Simulation summary

HSE06 on r2SCAN geometries predicts that an In atom (bonded to 5 O; 3.19 Å from the defect) at interstitial H (charge -1; as H on metal; nearest metals In at 1.8 Å, In at 2.0 Å, In at 2.4 Å, In at 3.2 Å and In at 3.6 Å) in a-InGaZnO (In:Ga:Zn = 4:1:1) (remark: such values missed their lab check, which had only other elements; a learned potential made the glass; the structure isn't a minimum in HSE06; usually not the lowest form at this charge; includes a lasting rearrangement of the glass) has a ¹¹⁵In quadrupolar coupling constant C_Q of 246 MHz.
HSE06 on r2SCAN geometries predicts that an In atom (bonded to 5 O; to 6 O without the defect; 2.56 Å from the defect) at an O vacancy holding two H (charge 0; as two H on metals; the missing O was bonded to 3 In and 1 Ga; nearest metals Ga at 1.7 Å, In at 2.1 Å, In at 2.3 Å, In at 2.6 Å and Zn at 3.4 Å) in amorphous InGaZnO4 (remark: such values missed their lab check, which had only other elements; a learned potential made the glass) has a ¹¹⁵In quadrupolar coupling constant C_Q of 155 MHz.
r²SCAN gives an In atom (neighbours O at 2.04, 2.05, 2.14 and 2.18 Å; nearest metal Ga at 3.06 Å; 3.31 Å from the defect) at an O vacancy (charge +2; the missing O was bonded to 2 In and 1 Ga; nearest metals Ga at 2.4 Å, In at 2.6 Å, Ga at 3.2 Å, In at 3.3 Å and Zn at 3.4 Å) in a-InGaZnO (In:Ga:Zn = 3:1:2) (remark: such values missed their lab check, which had only other elements; a learned potential made the glass) a ¹¹⁵In quadrupolar coupling constant C_Q of 348 MHz and an electric field gradient asymmetry parameter of 0.70.
r²SCAN gives an In atom (bonded to 5 O at 2.05 to 2.20 Å) in amorphous In2O3 (defect-free, quenched sample 3) (remark: such values missed their lab check, which had only other elements; a learned potential made the glass) a ¹¹⁵In quadrupolar coupling constant C_Q of -185 MHz and an electric field gradient asymmetry parameter of 0.56.
HSE06 on r2SCAN geometries predicts that an In atom (bonded to 5 O; to 6 O without the defect; 2.81 Å from the defect) at an O vacancy (charge +2; the missing O was bonded to 2 In and 2 Zn; nearest metals In at 1.6 Å, Zn at 2.8 Å, In at 2.8 Å, Zn at 3.2 Å and Zn at 3.2 Å) in amorphous oxide of In and Zn in the atomic ratio 1:3 (remark: such values missed their lab check, which had only other elements; a learned potential made the glass; includes a lasting rearrangement of the glass) has a ¹¹⁵In quadrupolar coupling constant C_Q of -162 MHz.
r²SCAN predicts that an In atom (bonded to 6 O; 3.33 Å from the defect) at an O vacancy holding one H (charge +1; as H on metal; the missing O was bonded to 2 In and 2 Ga; nearest metals Ga at 1.8 Å, Ga at 2.1 Å, In at 2.5 Å, In at 2.5 Å and Zn at 3.2 Å) in a-InGaZnO (In:Ga:Zn = 4:2:3) (remark: such values missed their lab check, which had only other elements; a learned potential made the glass) has a ¹¹⁵In quadrupolar coupling constant C_Q of -262 MHz and an electric field gradient asymmetry parameter of 0.39.
LAK on r2SCAN geometries predicts that an In atom (bonded to 6 O; 2.71 Å from the defect) at interstitial H (charge +1; as a hydroxyl; nearest metals In at 2.5 Å, In at 2.6 Å, In at 2.7 Å, In at 2.7 Å and In at 3.0 Å) in amorphous In-Ga-Zn oxide (In:Ga:Zn = 5:1:3) (remark: such values missed their lab check, which had only other elements; a learned potential made the glass) has a ¹¹⁵In quadrupolar coupling constant C_Q of -270 MHz.
r²SCAN gives an In atom (bonded to 5 O at 2.08 to 2.25 Å) in amorphous In-Ga-Zn oxide (In:Ga:Zn = 3:1:1) (defect-free, quenched sample 4) (remark: such values missed their lab check, which had only other elements; a learned potential made the glass) a ¹¹⁵In quadrupolar coupling constant C_Q of 299 MHz and an electric field gradient asymmetry parameter of 0.85.
LAK on r2SCAN geometries predicts that an In atom (bonded to 5 O; 3.26 Å from the defect) at an O vacancy (charge +2; the missing O was bonded to 3 In; nearest metals In at 2.5 Å, In at 2.5 Å, In at 2.5 Å, In at 3.3 Å and Zn at 3.4 Å) in a-InGaZnO (In:Ga:Zn = 2:1:2) (remark: such values missed their lab check, which had only other elements; a learned potential made the glass; includes a lasting rearrangement of the glass) has a ¹¹⁵In quadrupolar coupling constant C_Q of 251 MHz.
LAK on r2SCAN geometries gives an In atom (with a share of the trapped electrons; neighbours O at 2.09, 2.20 and 2.33 Å; nearest metal In at 3.11 Å; 2.05 Å from the defect) at an O vacancy holding one H (charge -1; as H on metal; the missing O was bonded to 3 In; nearest metals In at 2.0 Å, In at 2.0 Å, In at 2.2 Å, In at 3.3 Å and In at 3.8 Å) in amorphous oxide of In and Zn in the atomic ratio 2:1 (remark: such values missed their lab check, which had only other elements; a learned potential made the glass; the structure isn't a minimum in HSE06; it may ionize in a larger cell; metals trap two of the electrons, and in HSE06 such forms are almost never as stable as charge +1; includes a lasting rearrangement of the glass) a ¹¹⁵In quadrupolar coupling constant C_Q of -360 MHz and an electric field gradient asymmetry parameter of 0.39.
HSE06 on r2SCAN geometries gives an In atom (bonded to 5 O; 3.35 Å from the defect) at an O vacancy (charge +2; the missing O was bonded to 2 Ga and 1 Zn; nearest metals Ga at 1.7 Å, Zn at 1.9 Å, Ga at 1.9 Å, Zn at 3.3 Å and In at 3.3 Å) in a-InGaZnO (In:Ga:Zn = 1:1:2) (remark: such values missed their lab check, which had only other elements; a learned potential made the glass; the structure isn't a minimum in HSE06; includes a lasting rearrangement of the glass) a ¹¹⁵In quadrupolar coupling constant C_Q of -421 MHz.
HSE06 on r2SCAN geometries predicts that an In atom (bonded to 5 O; 3.86 Å from the defect) at an O vacancy (charge 0; the missing O was bonded to 4 In; nearest metals In at 1.9 Å, In at 2.1 Å, In at 2.2 Å, Ga at 3.3 Å and In at 3.6 Å) in amorphous oxide of In and Ga in the atomic ratio 1:2 (remark: such values missed their lab check, which had only other elements; a learned potential made the glass) has a ¹¹⁵In quadrupolar coupling constant C_Q of -168 MHz.
LAK on r2SCAN geometries predicts that an In atom (bonded to 5 O at 2.09 to 2.18 Å) in amorphous oxide of In and Zn in the atomic ratio 1:2 (no defects, quench #1) (remark: such values missed their lab check, which had only other elements; a learned potential made the glass) has a ¹¹⁵In quadrupolar coupling constant C_Q of 199 MHz.
LAK on r2SCAN geometries predicts that an In atom (bonded to 6 O at 2.02 to 2.44 Å) in amorphous In-Ga oxide (In:Ga = 1:1) (defect-free, quenched sample 2) (remark: such values missed their lab check, which had only other elements; a learned potential made the glass) has a ¹¹⁵In quadrupolar coupling constant C_Q of -234 MHz.
HSE06 on r2SCAN geometries gives an In atom (neighbours O at 2.15, 2.18, 2.20, 2.20, 2.28 and 2.32 Å; nearest metal In at 3.18 Å; 3.63 Å from the defect) at interstitial H (charge +1; as a hydroxyl; nearest metals In at 2.5 Å, In at 2.6 Å, In at 2.6 Å, In at 2.9 Å and In at 3.1 Å) in a-InGaZnO (In:Ga:Zn = 10:1:1) (remark: such values missed their lab check, which had only other elements; a learned potential made the glass; the sign means little, as η is near 1) a ¹¹⁵In quadrupolar coupling constant C_Q of -114 MHz and an electric field gradient asymmetry parameter of 0.96.
r2SCAN with semicore states predicts that an In atom (bonded to 6 O at 2.09 to 2.25 Å) in amorphous oxide of In and Zn in the atomic ratio 1:5 (no defects, quench #1) (remark: such values missed their lab check, which had only other elements; a learned potential made the glass) has a ¹¹⁵In quadrupolar coupling constant C_Q of -90 MHz.